Simulation summary

Calculations on an isolated system of one neutral helium atom and one neutral tin atom (lowest state found, impact parameter b = 0, vs. Ecm) with scalar-relativistic Hartree-Fock (remark: not checked against measurements) yield a r_min(E = 1000 eV) of 0.2834 Å and a r_min(E = 3000 eV) of 0.1606 Å. With r2SCAN, we obtain for Cu substituting for Al at the Σ5 (310)[001] symmetric tilt grain boundary in NiAl with the CsCl structure (X_Al substitutional at the GB, distance to GB plane 1.3 Å, one X atom per 0.78 nm²) (remark: not checked against measurements) a segregation energy E_seg (zero: solute substituting in bulk NiAl, negative: bound) of -0.52 eV.